Computed values

A surface Hf atom (bonded to 5 O and 2 F, and to O of the adsorbate; 1.3 Å below the adsorbate-free surface's top heavy atom) beside intact adsorbed H2O2 on monoclinic HfO2(001) after fluorination, with 7.6 F atoms/nm² in bridge sites (coverage 0.95 per nm²) was studied in HSE06 ΔSCF on r2SCAN+rVV10 geometries (remark: its lab check passed, but had no case like this; one of several forms of this termination; the surface is metastable, as it has a lower form; its calibration, in a metal, may not carry over; less sure for a transition metal in a compound), where its E_B(Hf 4f7/2) (adsorbate-free surface E_vac = 0, calibrated to one experimental line) equals 23.14 eV.
Within B2GP-PLYP-D3(BJ)//ωB97X-D3(BJ), gaseous Hf(NHMe)(NMe2)3 (name: tris(dimethylamido)(methylamido)hafnium) (remark: not checked against measurements) is found to have a VIE of 7.49 eV and an ionization energy (adiabatic) of 6.90 eV.
Within r2SCAN ΔSCF on HSE06 geometries, a Hf atom (bonded to 5 O at 1.97 to 2.29 Å; 1.9 Å from the defect's centre; 1.1 Å into the monoclinic HfO2 from the interface) at an O vacancy (charge +1; spin moment 1 μB; 0.7 Å into the monoclinic HfO2 from the interface) in a stack of monoclinic HfO2(001) film on an amorphous SiO2 substrate (remark: atoms' shifts narrowly missed their lab check; one small model of the interface; the mean of any spin-split line; the frozen core made Hf's shifts 21% too large in test molecules) is found to have a Hf 4f XPS peak shift on the binding-energy scale, measured from the mean position inside the defect-free monoclinic-phase HfO2 of 0.14 eV.
Within rev-vdW-DF2, Zr in place of one Ti atom 4.2 Å below the TiN(100) surface is found to have a height h of Zr above the top atoms of the bare surface of -4.24 angstrom, a Δr(Zr) relative to the lattice site of 0.01 angstrom, a Zr–N nearest-neighbour distance of 2.18 angstrom, a Zr–Ti nearest-neighbour distance of 2.99 angstrom, a Bader charge on Zr of 1.93 e and a max. host atom displacement of 0.10 angstrom.
Within rev-vdW-DF2, Ni(Me-amd)2 adsorbed on Al-terminated NiAl(100) (Me-amd: N,N'-dimethylacetamidinate) (remark: some starts fell apart, so it may be short-lived) is found to have a longest C-C bond length in the adsorbate of 1.53 angstrom and an internal Ni-C bond length of the adsorbate of 2.09 angstrom.
Within rev-vdW-DF2, the band of the less bonded S-H stretch of hydrogen-bonded SH2 bonded to Zn (the lower in wavenumber of 2 such; one mode per cell) at the reacting site after the step S-H* + SiMe3(NMe2) → S-SiMe3* + HNMe2 on (110) face of zinc-blende ZnS covered with one H2S per outermost zinc atom, with one in three molecules dissociated into SH and H (1.2 nm² cell) (remark: the product may have lower forms) is found to have an average bond length for the stretching mode of 1.382 angstrom.
Within r2SCAN+rVV10, cation-deficient wurtzite Zn0.67Mg0.33O with 4.17% of cation sites vacant to compensate Si on 4.17% of cation sites (stress-free, one quasi-random Zn28Mg16Si2O48 cell) is found to have an effective CN of O of 3.6 and an average bond length of O of 1.924 angstrom.
Al(N(CH3)2)3I adsorbed on Al/Cu-terminated η2-CuAl(001) (axes b < c < a) was studied in rev-vdW-DF2, where its shortest adsorbate-to-substrate N–Al bond distance equals 2.05 angstrom, its maximum Al-N bond length within the adsorbate equals 1.98 angstrom, its internal C-N bond length of the adsorbate equals 1.50 angstrom and its internal Al-I bond length of the adsorbate equals 2.61 angstrom.
Zr-site Sn in amorphous ZrB2 (mean over sites) was studied in PBEsol on r2SCAN geometries (remark: not checked against measurements; a learned potential made the glass; some hops end in hardly any well; sites were chosen for an easy hop of the host's atom), where its migration barrier into a neighboring Zr vacancy equals 0.76 eV.
Within r2SCAN + harmonic transition-state theory, interstitial O diffusion in NiSi (space group Pnma) (in the fastest direction, along [010], under 1 bar of O2, as if the solution stayed dilute and no compound formed) (remark: not checked against measurements) is found to have a log₁₀ of the permeability Φ (atoms m⁻¹ s⁻¹) at 100 °C of 10.3, a log₁₀ of the permeability Φ (atoms m⁻¹ s⁻¹) at 400 °C of 13.5 and a log₁₀ of the permeability Φ (atoms m⁻¹ s⁻¹) at 800 °C of 15.0.
the Si–O bond-breaking reaction of HF with the titanium silicate cluster Si(OH)3-OTi(OH)3 in water (3 further explicit waters, etchant at 1 mol/L, associative path) was studied in ωB97M-V/C-PCM//B3LYP-D4 (remark: this method missed its lab check; the metal has fewer neighbors than in many solids, so may react far more easily than its film; the metal may hold too few waters; forms with a further bridge, which can be much lower, were left out), where its activation free energy at 25 °C (largest rise from the reactants or any earlier minimum) equals 37.5 kJ mol⁻¹ and its decadic logarithm of the Eyring–Polanyi rate per bond in s⁻¹ at 25 °C with etchant at 1 mol dm⁻³ equals 6.2.
The reaction O-H* + O-Mg(OH)* → (O)2Mg* + H2O (condensation; following O-H* + MgCp2 → O-Mg(C5H5)* + CpH and then O-Mg(C5H5)* + H2O → O-Mg(OH)* + CpH; the grafted Mg is bonded to one O and two OH of the surface) on hydroxylated α-Al2O3(0001), with 15.3 bridging OH per nm² (1.37 nm² cell) was studied in r2SCAN+rVV10 (remark: charges from the smooth valence density), where its Bader charge on the reacting H atom in the transition state equals 0.63 e and its Bader charge on the reacting Mg atom in the transition state equals 1.67 e.